GaN (#186), B4 structure, shear plane (0001), shear direction [1-100], other stresses relaxed to a constant 2 GPa hydrostatic tension, stress and strain as increments from the hydrostatic state by r²SCAN → length of the most stretched Ga–N bond at 0% shear strain 1.962 angstrom, length of the most stretched Ga–N bond at 1.4% shear strain 1.962 angstrom, length of the most stretched Ga–N bond at 3.5% shear strain 1.963 angstrom, length of the most stretched Ga–N bond at 7% shear strain 1.966 angstrom, length of the most stretched Ga–N bond at 10.5% shear strain 1.972 angstrom, length of the most stretched Ga–N bond at 14% shear strain 1.980 angstrom